DFT results

Within GGA-PBEsol, monoclinic AlGaO3 (C2/m) is found to have an alloy formation enthalpy from the C2/m parent compounds Al2O3 and Ga2O3 of -15.52 meV per atom.